Simulation summary

Q: What does HSE06 + spin-orbit coupling give for holes in pyrargyrite (Ag3SbS3) (space group R3c)?
A: The Seebeck coefficient at 900 K (doping 1e+18 per cm³) is 553 μV/K, the Seebeck coefficient at 900 K (doping 1e+19 per cm³) is 357 μV/K and the Seebeck coefficient at 900 K (doping 1e+20 per cm³) is 173 μV/K.